{"formula": "Nb4AlC2", "sg": "Cmcm", "case": "Sn substituting for Al, 1 in 4", "xc": "GGA-PBEsol", "remark": "doubtful: it relaxed to a cell whose proportions differ from the given one's by over 8%", "substitution energy E_sub [eV]": 0.72}
{"formula": "ordered HfS1.6Se0.4", "sg": "P3m1, No. 156", "case": "point defect Se_S⁰ (site 8 of 8), 45-atom cell, μ_i = μ_i(pure element)", "xc": "MACE-MPA-0+D3(BJ) (machine-learned potential)", "formation energy E_f [eV]": 0.40}
{"formula": "CdZnS2", "sg": "I-42d", "case": "(110) surface, 4.0 Å film", "xc": "HSE", "ionisation energy [eV]": 6.74}
{"formula": "CuCd2GaS4", "sg": "Cm", "case": "(010) surface, 7.8 Å film", "xc": "HSE", "calculated energy band gap [eV]": 2.11}
{"formula": "Sr3Au4Cu2", "sg": "C2/m", "xc": "GGA-PBEsol", "lowest optical phonon frequency at Γ (imaginary shown as negative) [cm-1]": 34.44}
{"formula": "Rb2AsP2", "sg": "Fmmm", "case": "neutral As-on-P antisite, 50-atom cell, from the pure elements", "xc": "GGA-PBEsol", "formation energy E_f [eV]": 0.11}
{"formula": "Cu4S4Zr", "sg": "I-42m, No. 121", "case": "(001) facet, film thickness 21.4 Å", "xc": "r²SCAN", "ionisation energy [eV]": 5.98}
{"formula": "B4InP5", "sg": "Cm, No. 8", "case": "point defect V_P⁰ (next to 3 B), 30 atoms per supercell", "xc": "GFN1-xTB (tight binding)", "N(E) within ~0.4 eV of E_F [states/eV per atom]": 0.114}
{"formula": "PdTa", "sg": "P4/nmm, No. 129", "case": "point defect W_Pd, doped with 12.5% tungsten", "xc": "r2SCAN+SOC", "N(E) within ~0.4 eV of E_F [states/eV per atom]": 0.618}
{"formula": "InAu3Sn", "sg": "Pmmn", "xc": "PBEsol+D3(BJ)", "N(E) within ~0.2 eV of E_F [states/eV per atom]": 0.404}
{"formula": "Al2CLaMn2", "sg": "P4/mmm, No. 123", "case": "point defect Al_Mn⁰, 24 atoms per supercell", "xc": "r²SCAN", "remark": "doubtful: the cell may not be fully relaxed", "N(E) within ~0.4 eV of E_F [states/eV per atom]": 0.487, "spin polarization near E_F [%]": 11.76, "total magnetic moment per cell [μ_B]": 13.81, "largest local magnetic moment (spin contribution) [μ_B]": 2.472}
{"formula": "La5ZrZn6Sn6", "sg": "P3", "case": "far pair", "xc": "r2SCAN+SOC", "N(E) within ~0.4 eV of E_F [states/eV per atom]": 0.342}
{"formula": "Co2PtNi4", "sg": "Imm2", "case": "(010) surface, 3.5 Å film", "xc": "r²SCAN", "N(E) within ~0.2 eV of E_F [states/eV per atom]": 0.961, "spin polarization near E_F [%]": -69.16, "largest local magnetic moment (spin contribution) [μ_B]": 2.141}
{"formula": "CoGaPtTi", "sg": "R3m, No. 160", "case": "point defect Si_Ga, 1-in-8 replacement", "xc": "r²SCAN", "N(E) within ~0.4 eV of E_F [states/eV per atom]": 0.228, "total magnetic moment per cell [μ_B]": 0.011, "largest local magnetic moment (spin contribution) [μ_B]": 1.705}
{"formula": "MgNiTb", "sg": "Cmcm, No. 63", "xc": "GGA-PBEsol", "volume per atom [Å³/atom]": 20.3}
{"formula": "FeNi4Pt4", "sg": "I4/mmm, No. 139", "xc": "MACE-MPA-0 (machine-learned potential)", "volume per atom [Å³/atom]": 13.3}
{"formula": "CuLaMgZn", "sg": "F-43m, No. 216", "case": "(110) facet, film thickness 9.7 Å", "xc": "HISS", "calculated energy band gap [eV]": 0.00}
{"formula": "Ta5Al3", "sg": "Cmmm", "case": "W substituting for Ta (site 1 of 3), 1 in 20", "xc": "HSE", "N(E) within ~0.4 eV of E_F [states/eV per atom]": 0.419}
{"formula": "Sc2AsSe", "case": "(11-20) film, about 10 Å thick ({110} on the underlying cubic axes), with Bi for the outermost Sc", "xc": "r²SCAN", "N(E) within ~0.2 eV of E_F [states/eV per atom]": 0.263}
{"formula": "Ag3Ba2GaIn4", "sg": "C222, No. 21", "case": "point defect Pb_In (site 3 of 3), 1-in-12 replacement", "xc": "r2SCAN+rVV10", "N(E) within ~0.4 eV of E_F [states/eV per atom]": 0.508}
{"formula": "Ni4Sb2Y", "sg": "P4_2/mnm, No. 136", "xc": "PBEsol+DMFT", "largest paramagnetic-state d-shell local moment at long times [μ_B]": 0.115, "largest instantaneous d-electron local moment [μ_B]": 0.982, "ratio of the quasiparticle effective mass to the band mass": 1.516}
{"formula": "In2Pd2Zn", "case": "thin film exposing the (100) face, with a thickness of about 10 Å, orientation given in the ordered crystal's own axes", "xc": "GGA-PBEsol", "N(E) within ~0.2 eV of E_F [states/eV per atom]": 0.436}
{"formula": "Co3Fe2Ga", "sg": "P-3m1, No. 164", "case": "(10-10) facet, film thickness 6.9 Å", "xc": "DFT-LDA", "N(E) within ~0.2 eV of E_F [states/eV per atom]": 0.849, "largest local magnetic moment (spin contribution) [μ_B]": 2.923}
{"formula": "ZnBF5", "sg": "C2/c", "case": "Bi substituting for Zn, 1 in 4", "xc": "r2SCAN+D4", "total magnetic moment per cell [μ_B]": 1, "largest local magnetic moment (spin contribution) [μ_B]": 0.222}